Formula, Method, Remark, Thermochemical threshold energy at 0 K [eV]
"dissociative electron ionisation of isolated AlCl(SH) (products: AlCl, SH⁺, 2 e⁻)", B2GP-PLYP-D3(BJ)//ωB97X-D3(BJ), not checked against measurements, 12.30
gas-phase dissociative electron attachment e⁻ + AlCl2(OMe) → AlCl2⁻ + OCH3, B2GP-PLYP-D3(BJ)//ωB97X-D3(BJ), not checked against measurements, 2.60